{"formula": "Ag₂OF", "sg": "P2/m, #10", "xc": "PET-MAD, harmonic, on a structure that the potential relaxed and DFT didn't", "lowest zone-center optical phonon frequency (MLIP, imaginary shown as negative) [cm⁻¹]": -40, "MLIP highest zone-center phonon frequency without the non-analytical correction [cm⁻¹]": 509, "lowest cell-doubling zone-boundary phonon frequency (MLIP, imaginary modes shown as negative) [cm⁻¹]": -48, "MLIP minimum phonon frequency ω_min (negative if imaginary, otherwise 0) [cm⁻¹]": -48, "maximum phonon frequency (machine-learning potential) [cm⁻¹]": 534}
{"formula": "Zn₃BN₃", "sg": "P6₃/m, #176", "xc": "PET-MAD, harmonic, on a structure that the potential relaxed and DFT didn't", "lowest zone-center optical phonon frequency (MLIP, imaginary shown as negative) [cm⁻¹]": 51, "MLIP highest zone-center phonon frequency without the non-analytical correction [cm⁻¹]": 1158, "lowest cell-doubling zone-boundary phonon frequency (MLIP, imaginary modes shown as negative) [cm⁻¹]": 31, "MLIP minimum phonon frequency ω_min (negative if imaginary, otherwise 0) [cm⁻¹]": 0, "maximum phonon frequency (machine-learning potential) [cm⁻¹]": 1171, "average phonon frequency from a machine-learning interatomic potential [cm⁻¹]": 450}
{"formula": "InC", "sg": "Pma2, #28", "xc": "PET-MAD, harmonic, on a structure that the potential relaxed and DFT didn't", "lowest zone-center optical phonon frequency (MLIP, imaginary shown as negative) [cm⁻¹]": -12, "MLIP highest zone-center phonon frequency without the non-analytical correction [cm⁻¹]": 1556, "lowest cell-doubling zone-boundary phonon frequency (MLIP, imaginary modes shown as negative) [cm⁻¹]": -12, "maximum phonon frequency (machine-learning potential) [cm⁻¹]": 1615}
{"formula": "Mo₄Ir₅Ge", "sg": "Pmc2₁, #26", "xc": "PET-MAD, harmonic, on a structure that the potential relaxed and DFT didn't", "lowest zone-center optical phonon frequency (MLIP, imaginary shown as negative) [cm⁻¹]": -6, "MLIP highest zone-center phonon frequency without the non-analytical correction [cm⁻¹]": 283, "lowest cell-doubling zone-boundary phonon frequency (MLIP, imaginary modes shown as negative) [cm⁻¹]": -7, "MLIP minimum phonon frequency ω_min (negative if imaginary, otherwise 0) [cm⁻¹]": -7, "maximum phonon frequency (machine-learning potential) [cm⁻¹]": 283}
{"formula": "Sc₂SnO₅", "sg": "C2/c, #15", "xc": "PET-MAD, harmonic, on a structure that the potential relaxed and DFT didn't", "lowest zone-center optical phonon frequency (MLIP, imaginary shown as negative) [cm⁻¹]": 137, "MLIP highest zone-center phonon frequency without the non-analytical correction [cm⁻¹]": 708, "lowest cell-doubling zone-boundary phonon frequency (MLIP, imaginary modes shown as negative) [cm⁻¹]": 64, "MLIP minimum phonon frequency ω_min (negative if imaginary, otherwise 0) [cm⁻¹]": 0, "maximum phonon frequency (machine-learning potential) [cm⁻¹]": 763, "average phonon frequency from a machine-learning interatomic potential [cm⁻¹]": 369}
{"formula": "ScWGe₂", "sg": "Pbam, #55", "xc": "PET-OMat, harmonic, on a structure that the potential relaxed and DFT didn't", "lowest zone-center optical phonon frequency (MLIP, imaginary shown as negative) [cm⁻¹]": 66, "MLIP highest zone-center phonon frequency without the non-analytical correction [cm⁻¹]": 265, "lowest cell-doubling zone-boundary phonon frequency (MLIP, imaginary modes shown as negative) [cm⁻¹]": 43, "MLIP minimum phonon frequency ω_min (negative if imaginary, otherwise 0) [cm⁻¹]": 0, "maximum phonon frequency (machine-learning potential) [cm⁻¹]": 266, "average phonon frequency from a machine-learning interatomic potential [cm⁻¹]": 165}
{"formula": "Zr₂TiO₆", "sg": "Pbcn, #60", "xc": "PET-MAD, harmonic, on a structure that the potential relaxed and DFT didn't", "lowest zone-center optical phonon frequency (MLIP, imaginary shown as negative) [cm⁻¹]": 70, "MLIP highest zone-center phonon frequency without the non-analytical correction [cm⁻¹]": 871, "lowest cell-doubling zone-boundary phonon frequency (MLIP, imaginary modes shown as negative) [cm⁻¹]": 35, "MLIP minimum phonon frequency ω_min (negative if imaginary, otherwise 0) [cm⁻¹]": 0, "maximum phonon frequency (machine-learning potential) [cm⁻¹]": 871, "average phonon frequency from a machine-learning interatomic potential [cm⁻¹]": 375}
{"formula": "Ru₃Se₅F₂", "sg": "P2₁, #4", "xc": "PET-OMat, harmonic, on a structure that the potential relaxed and DFT didn't", "lowest zone-center optical phonon frequency (MLIP, imaginary shown as negative) [cm⁻¹]": -29, "MLIP highest zone-center phonon frequency without the non-analytical correction [cm⁻¹]": 644, "lowest cell-doubling zone-boundary phonon frequency (MLIP, imaginary modes shown as negative) [cm⁻¹]": -88, "MLIP minimum phonon frequency ω_min (negative if imaginary, otherwise 0) [cm⁻¹]": -88, "maximum phonon frequency (machine-learning potential) [cm⁻¹]": 670}
{"formula": "MgCoTe₃", "sg": "Pmn2₁, #31", "xc": "PET-OMat, harmonic, on a structure that the potential relaxed and DFT didn't", "lowest zone-center optical phonon frequency (MLIP, imaginary shown as negative) [cm⁻¹]": -31, "MLIP highest zone-center phonon frequency without the non-analytical correction [cm⁻¹]": 267, "lowest cell-doubling zone-boundary phonon frequency (MLIP, imaginary modes shown as negative) [cm⁻¹]": -33, "MLIP minimum phonon frequency ω_min (negative if imaginary, otherwise 0) [cm⁻¹]": -33, "maximum phonon frequency (machine-learning potential) [cm⁻¹]": 284}
{"formula": "NiHf₂GeTe₅", "sg": "R3̄m, #166", "xc": "PET-OMat, harmonic, on a structure that the potential relaxed and DFT didn't", "lowest zone-center optical phonon frequency (MLIP, imaginary shown as negative) [cm⁻¹]": 6, "MLIP highest zone-center phonon frequency without the non-analytical correction [cm⁻¹]": 223, "lowest cell-doubling zone-boundary phonon frequency (MLIP, imaginary modes shown as negative) [cm⁻¹]": 3, "MLIP minimum phonon frequency ω_min (negative if imaginary, otherwise 0) [cm⁻¹]": 0, "maximum phonon frequency (machine-learning potential) [cm⁻¹]": 224, "average phonon frequency from a machine-learning interatomic potential [cm⁻¹]": 111}
{"formula": "Ca₂OSe", "sg": "P4/nmm, #129", "xc": "PET-MAD, harmonic, on a structure that the potential relaxed and DFT didn't", "lowest zone-center optical phonon frequency (MLIP, imaginary shown as negative) [cm⁻¹]": 74, "MLIP highest zone-center phonon frequency without the non-analytical correction [cm⁻¹]": 454, "lowest cell-doubling zone-boundary phonon frequency (MLIP, imaginary modes shown as negative) [cm⁻¹]": 16, "MLIP minimum phonon frequency ω_min (negative if imaginary, otherwise 0) [cm⁻¹]": -45, "maximum phonon frequency (machine-learning potential) [cm⁻¹]": 544}
{"formula": "YRhTiO₅", "sg": "Pbam, #55", "xc": "PET-MAD, harmonic, on a structure that the potential relaxed and DFT didn't", "lowest zone-center optical phonon frequency (MLIP, imaginary shown as negative) [cm⁻¹]": 73, "MLIP highest zone-center phonon frequency without the non-analytical correction [cm⁻¹]": 882, "lowest cell-doubling zone-boundary phonon frequency (MLIP, imaginary modes shown as negative) [cm⁻¹]": 61, "MLIP minimum phonon frequency ω_min (negative if imaginary, otherwise 0) [cm⁻¹]": 0, "maximum phonon frequency (machine-learning potential) [cm⁻¹]": 886, "average phonon frequency from a machine-learning interatomic potential [cm⁻¹]": 371}
{"formula": "In2GeSe5", "sg": "Cmc21", "xc": "PET-MAD, harmonic, on a structure that the potential relaxed and DFT didn't", "lowest zone-center optical phonon frequency (MLIP, imaginary shown as negative) [cm⁻¹]": 35, "MLIP highest zone-center phonon frequency without the non-analytical correction [cm⁻¹]": 290, "lowest cell-doubling zone-boundary phonon frequency (MLIP, imaginary modes shown as negative) [cm⁻¹]": 14, "MLIP minimum phonon frequency ω_min (negative if imaginary, otherwise 0) [cm⁻¹]": 0, "maximum phonon frequency (machine-learning potential) [cm⁻¹]": 294, "average phonon frequency from a machine-learning interatomic potential [cm⁻¹]": 139}
{"formula": "GeNb2O7", "sg": "Pnma", "xc": "PET-MAD, harmonic, on a structure that the potential relaxed and DFT didn't", "lowest zone-center optical phonon frequency (MLIP, imaginary shown as negative) [cm⁻¹]": 37, "MLIP highest zone-center phonon frequency without the non-analytical correction [cm⁻¹]": 939, "lowest cell-doubling zone-boundary phonon frequency (MLIP, imaginary modes shown as negative) [cm⁻¹]": 23, "MLIP minimum phonon frequency ω_min (negative if imaginary, otherwise 0) [cm⁻¹]": 0, "maximum phonon frequency (machine-learning potential) [cm⁻¹]": 955, "average phonon frequency from a machine-learning interatomic potential [cm⁻¹]": 386}
{"formula": "Ta₃Ir₃Bi₂", "sg": "Cm, #8", "xc": "PET-MAD, harmonic, on a structure that the potential relaxed and DFT didn't", "lowest zone-center optical phonon frequency (MLIP, imaginary shown as negative) [cm⁻¹]": 5, "MLIP highest zone-center phonon frequency without the non-analytical correction [cm⁻¹]": 191, "lowest cell-doubling zone-boundary phonon frequency (MLIP, imaginary modes shown as negative) [cm⁻¹]": 2, "MLIP minimum phonon frequency ω_min (negative if imaginary, otherwise 0) [cm⁻¹]": 0, "maximum phonon frequency (machine-learning potential) [cm⁻¹]": 193, "average phonon frequency from a machine-learning interatomic potential [cm⁻¹]": 105}
{"formula": "IrZn₂Sb", "sg": "C2/m, #12", "xc": "PET-MAD, harmonic, on a structure that the potential relaxed and DFT didn't", "lowest zone-center optical phonon frequency (MLIP, imaginary shown as negative) [cm⁻¹]": -34, "MLIP highest zone-center phonon frequency without the non-analytical correction [cm⁻¹]": 266, "lowest cell-doubling zone-boundary phonon frequency (MLIP, imaginary modes shown as negative) [cm⁻¹]": -34, "MLIP minimum phonon frequency ω_min (negative if imaginary, otherwise 0) [cm⁻¹]": -34, "maximum phonon frequency (machine-learning potential) [cm⁻¹]": 266}
{"formula": "BiAuO(SO₄)", "sg": "P2₁/c, #14", "xc": "PET-MAD, harmonic, on a structure that the potential relaxed and DFT didn't", "lowest zone-center optical phonon frequency (MLIP, imaginary shown as negative) [cm⁻¹]": 31, "MLIP highest zone-center phonon frequency without the non-analytical correction [cm⁻¹]": 1161, "lowest cell-doubling zone-boundary phonon frequency (MLIP, imaginary modes shown as negative) [cm⁻¹]": 18, "MLIP minimum phonon frequency ω_min (negative if imaginary, otherwise 0) [cm⁻¹]": 0, "maximum phonon frequency (machine-learning potential) [cm⁻¹]": 1212, "average phonon frequency from a machine-learning interatomic potential [cm⁻¹]": 396}
{"formula": "In₂B", "sg": "C2/m, #12", "xc": "PET-MAD, harmonic, on a structure that the potential relaxed and DFT didn't", "lowest zone-center optical phonon frequency (MLIP, imaginary shown as negative) [cm⁻¹]": -47, "MLIP highest zone-center phonon frequency without the non-analytical correction [cm⁻¹]": 998, "lowest cell-doubling zone-boundary phonon frequency (MLIP, imaginary modes shown as negative) [cm⁻¹]": -47, "MLIP minimum phonon frequency ω_min (negative if imaginary, otherwise 0) [cm⁻¹]": -47, "maximum phonon frequency (machine-learning potential) [cm⁻¹]": 1012}
{"formula": "Mg₃TiSe₅", "sg": "P2₁/m, #11", "xc": "PET-MAD, harmonic, on a structure that the potential relaxed and DFT didn't", "lowest zone-center optical phonon frequency (MLIP, imaginary shown as negative) [cm⁻¹]": 16, "MLIP highest zone-center phonon frequency without the non-analytical correction [cm⁻¹]": 340, "lowest cell-doubling zone-boundary phonon frequency (MLIP, imaginary modes shown as negative) [cm⁻¹]": 7, "MLIP minimum phonon frequency ω_min (negative if imaginary, otherwise 0) [cm⁻¹]": 0, "maximum phonon frequency (machine-learning potential) [cm⁻¹]": 343, "average phonon frequency from a machine-learning interatomic potential [cm⁻¹]": 163}
{"formula": "BaCaPtAs2", "sg": "Cmc21", "xc": "PET-MAD, harmonic, on a structure that the potential relaxed and DFT didn't", "lowest zone-center optical phonon frequency (MLIP, imaginary shown as negative) [cm⁻¹]": 44, "MLIP highest zone-center phonon frequency without the non-analytical correction [cm⁻¹]": 210, "lowest cell-doubling zone-boundary phonon frequency (MLIP, imaginary modes shown as negative) [cm⁻¹]": 29, "MLIP minimum phonon frequency ω_min (negative if imaginary, otherwise 0) [cm⁻¹]": 0, "maximum phonon frequency (machine-learning potential) [cm⁻¹]": 211, "average phonon frequency from a machine-learning interatomic potential [cm⁻¹]": 126}
{"formula": "Ba₂WPN₅", "sg": "Pnma, #62", "xc": "PET-MAD, harmonic, on a structure that the potential relaxed and DFT didn't", "lowest zone-center optical phonon frequency (MLIP, imaginary shown as negative) [cm⁻¹]": 48, "MLIP highest zone-center phonon frequency without the non-analytical correction [cm⁻¹]": 1101, "lowest cell-doubling zone-boundary phonon frequency (MLIP, imaginary modes shown as negative) [cm⁻¹]": 33, "MLIP minimum phonon frequency ω_min (negative if imaginary, otherwise 0) [cm⁻¹]": 0, "maximum phonon frequency (machine-learning potential) [cm⁻¹]": 1101, "average phonon frequency from a machine-learning interatomic potential [cm⁻¹]": 392}
{"formula": "TaCO₄", "sg": "P4₂/mnm, #136", "xc": "PET-MAD, harmonic, on a structure that the potential relaxed and DFT didn't", "lowest zone-center optical phonon frequency (MLIP, imaginary shown as negative) [cm⁻¹]": 20, "MLIP highest zone-center phonon frequency without the non-analytical correction [cm⁻¹]": 1763, "lowest cell-doubling zone-boundary phonon frequency (MLIP, imaginary modes shown as negative) [cm⁻¹]": 8, "MLIP minimum phonon frequency ω_min (negative if imaginary, otherwise 0) [cm⁻¹]": 0, "maximum phonon frequency (machine-learning potential) [cm⁻¹]": 1763, "average phonon frequency from a machine-learning interatomic potential [cm⁻¹]": 507}
{"formula": "Ta₇Si", "sg": "C2/m, #12", "xc": "PET-MAD, harmonic, on a structure that the potential relaxed and DFT didn't", "lowest zone-center optical phonon frequency (MLIP, imaginary shown as negative) [cm⁻¹]": 16, "MLIP highest zone-center phonon frequency without the non-analytical correction [cm⁻¹]": 393, "lowest cell-doubling zone-boundary phonon frequency (MLIP, imaginary modes shown as negative) [cm⁻¹]": 7, "MLIP minimum phonon frequency ω_min (negative if imaginary, otherwise 0) [cm⁻¹]": 0, "maximum phonon frequency (machine-learning potential) [cm⁻¹]": 393, "average phonon frequency from a machine-learning interatomic potential [cm⁻¹]": 148}
{"formula": "YCuAlP", "sg": "P-4m2", "xc": "PET-MAD, harmonic, on a structure that the potential relaxed and DFT didn't", "lowest zone-center optical phonon frequency (MLIP, imaginary shown as negative) [cm⁻¹]": 10, "MLIP highest zone-center phonon frequency without the non-analytical correction [cm⁻¹]": 407, "lowest cell-doubling zone-boundary phonon frequency (MLIP, imaginary modes shown as negative) [cm⁻¹]": 5, "MLIP minimum phonon frequency ω_min (negative if imaginary, otherwise 0) [cm⁻¹]": 0, "maximum phonon frequency (machine-learning potential) [cm⁻¹]": 415, "average phonon frequency from a machine-learning interatomic potential [cm⁻¹]": 202}